Q: What does r2SCAN+U give for AuMoF8 (space group I-4m2)?
A: The formation energy from the elements is -2.0 eV per atom.

Q: What does PBE give for ZrOF2 (space group P4/mmm)?
A: The average volume per atom is 18 Å3/atom.

Task: estimate the r2SCAN+U result for Co$_4$Li$_3$O$_7$ (space group Cm, monoclinic).
Answer: density 5.30 g/cm^3 and energy above the convex hull of competing phases 47 meV/atom

Task: estimate the r²SCAN result for Ca$_3$Ba$_2$Si$_7$ (space group P$\bar{6}$2m, hexagonal).
Answer: average volume per atom 25 Å3/atom

Task: estimate the HSE06 with spin-orbit coupling result for BiTlNa$_2$ (space group Fm$\bar{3}$m, cubic).
Answer: HSE06 energy gap without minus with spin-orbit interaction 0.31 eV

Task: estimate the r²SCAN result for LiO$_3$ (space group Fdd2, orthorhombic).
Answer: formation energy from the elements -0.7 eV per atom

Q: What does r2SCAN+U give for CoBa$_2$O$_3$ (space group P4/nmm, tetragonal)?
A: The highest magnetic moment on any atom is 2.49 μB, the saturation magnetisation μ_0M_s is 0.00 T and the min(E$_{non}$-FM) − E$_{FM}$ is -37 meV per magnetic atom.

Q: What does r²SCAN give for AmNiBN (space group P4/nmm)?
A: The average volume per atom is 12 Å3/atom.

Task: estimate the r²SCAN result for Al$_4$ZrHf (space group P$\bar{3}$m1, trigonal).
Answer: computed electronic band gap 0.0 eV

Task: estimate the PBE result for Cs2PtTe2 (space group Immm).
Answer: magnetic moment per atom 0.0 Bohr magnetons per atom

Q: What does r2SCAN+U give for TiNi$_4$GeO$_8$ (space group F$\bar{4}$3m, cubic)?
A: The computed electronic band gap is 3.1 eV.

Task: estimate the PBE result for Gd$_2$O$_2$CN$_2$ (space group P$\bar{3}$m1, trigonal).
Answer: highest magnetic moment on any atom 6.79 μB, saturation magnetisation μ_0M_s 0.00 T and min(E$_{non}$-FM) − E$_{FM}$ -6 meV per magnetic atom

Q: What does PBE give for BeBC (space group P-3m1)?
A: The bulk elastic modulus is 236 GPa.

Task: estimate the r²SCAN result for ZrCa$_2$GeN$_4$ (space group I$\bar{4}$, tetragonal).
Answer: density 4.19 g/cm^3, energy above the convex hull of competing phases 172 meV/atom and atomisation energy per atom 5.22 eV per atom

Q: What does r²SCAN give for Al$_4$GaCo$_2$ (space group Cmcm, orthorhombic)?
A: The computed electronic band gap is 0.0 eV.

Task: estimate the r2SCAN+rVV10 result for Gd$_2$BaTe$_4$ (space group Pnma, orthorhombic).
Answer: bulk elastic modulus 42 GPa

Task: estimate the r²SCAN result for InNi$_2$Y$_2$ (space group Immm, orthorhombic).
Answer: magnetic moment per atom 0.0 Bohr magnetons per atom

Task: estimate the LAK result for Sr2MgP2 (space group Cmc21).
Answer: density 3.19 g/cm^3 and energy above the convex hull of competing phases -13 meV/atom

Task: estimate the r2SCAN+rVV10 result for TlLiS$_2$ (space group I$\bar{4}$2d, tetragonal).
Answer: magnetic moment per atom 0.0 Bohr magnetons per atom

Q: What does r2SCAN+rVV10 give for Au$_3$O$_5$C (space group C2/m, monoclinic)?
A: The formation energy from the elements is -0.5 eV per atom.

Task: estimate the r2SCAN+U result for GdU2O6 (space group Imm2).
Answer: rigidity modulus 75 GPa and Young's modulus E 200 GPa

Q: What does r2SCAN+U give for CoF$_3$ (space group I4$_1$/amd, tetragonal)?
A: The density is 2.95 g/cm^3 and the energy above the convex hull of competing phases is 35 meV/atom.
Measurements on CoF3 (hexagonal, R-3c) find a density of 3.88 g/cm³.

Task: estimate the r²SCAN result for Al$_2$ZrSc (space group R3m, rhombohedral).
Answer: density 4.09 g/cm^3, energy above the convex hull of competing phases 13 meV/atom, atomisation energy per atom 4.72 eV per atom and total density of states (TDOS) at E$_F$ 0.53 per eV per atom

Q: What does r²SCAN give for hexagonal WO3 (space group P6/mmm)?
A: The density is 6.45 g/cm^3 and the atomisation energy per atom is 6.39 eV per atom.
Experiment gives WO3 (P21/c) a density of 7.16 g/cm³ and a cohesive energy of 2439.8 kJ/mol (standard enthalpy of atomisation at 298 K).